Calculated properties

Task: estimate the r2SCAN meta-GGA result for Li2OsSi (P4/nmm).
Answer: net magnetic moment μ 0.00 Bohr magnetons per atom

Q: What does r2SCAN meta-GGA give for Lu3(BO3)(CO3)3 (R3c)?
A: The net magnetic moment μ is 0.00 Bohr magnetons per atom.

Task: estimate the vdW-DF-cx result for K3OBr (Pm-3m).
Answer: net magnetic moment μ 0.00 Bohr magnetons per atom

Task: estimate the GGA-PBE result for CdTlAs (P4/nmm).
Answer: net magnetic moment μ 0.00 Bohr magnetons per atom

Q: What does GGA-PBEsol give for Pt3ZnGa8 (Pm-3m)?
A: The net magnetic moment μ is 0.00 Bohr magnetons per atom.

Task: estimate the DFT-LDA result for KLiSeO3 (Cc).
Answer: net magnetic moment μ 0.00 Bohr magnetons per atom

Q: What does r2SCAN meta-GGA give for K2Pt (I4/mcm)?
A: The net magnetic moment μ is 0.08 Bohr magnetons per atom.

Q: What does r2SCAN+rVV10 give for zirconium tetrachloride (ZrCl4) (P2/c)?
A: The net magnetic moment μ is 0.00 Bohr magnetons per atom.

Task: estimate the r2SCAN meta-GGA result for NdNi4In (F-43m) (remark: 4f moments left out).
Answer: net magnetic moment μ 0.00 Bohr magnetons per atom

Task: estimate the r2SCAN+rVV10 result for TlSr2BiS4 (Cmmm).
Answer: net magnetic moment μ 0.00 Bohr magnetons per atom

Q: What does r2SCAN+rVV10 give for Cs2Nb2OSe5 (P21)?
A: The net magnetic moment μ is 0.00 Bohr magnetons per atom.

Q: What does r2SCAN meta-GGA give for Li5Pd4Zn2Ga7 (P-3m1)?
A: The net magnetic moment μ is 0.00 Bohr magnetons per atom.